An I atom (bonded to Si) of intact adsorbed SiH2I2 on Ru(0001)-(2×2) with 0.25 ML of O in hcp sites (adsorbate coverage of 0.99 per nm²) was studied in PBEsol ΔSCF on r²SCAN+rVV10 geometries (remark: not checked against measurements; at best metastable, as a reacted form is lower; a charge-transfer final state, so the main line may lie higher), where its chemical shift of the iodine 3d5/2 binding energy relative to iodine bonded to silicon in SiH2I2 vapour, corrected by adding the work function of the adsorbate-free surface equals -2.65 eV.